Calculated properties

rhombohedral Hg1 S1 Se1 Zn1 in #160 / PBEsol / volume 23.9 Å^3/atom
CrTiNbN3 in P-3m1 / PET-OMat-S (machine-learned potential) / volume 9.8 Å^3/atom
monoclinic Ir1 Pd1 Pt2 Si4 in #6 / MACE-MPA-0 (machine-learned potential) / ΔEf -0.68 eV per atom
Bi2FeNiO6 in R3, +1.5% uniaxial strain along [0001] / SevenNet-l3i5 (machine-learned potential) / strain energy Es 0.452 meV atom⁻¹ / uniaxial stress σ (positive in tension) 0.776 GPa